Simulation summary

Formula	Symmetry	System	Functional	Result
SrZn3Al4	P4/mmm	-	r2SCAN+SOC	electronic density of states near the Fermi level (within about 0.2 eV) 0.279 states/eV per atom
1T-TaTe2	P-3m1, no. 164	-	sX-LDA	electronic density of states near the Fermi level (within about 0.2 eV) 0.501 states/eV per atom; average vF 5.955 10⁵ m/s
La4Ag3Zn	P4/mmm	at 8 GPa	DFT-PBEsol	electronic density of states near the Fermi level (within about 0.2 eV) 0.982 states/eV per atom
In2NAs	Pmc2_1, no. 26	-	DFT-r2SCAN	electronic density of states near the Fermi level (within about 0.2 eV) 0.045 states/eV per atom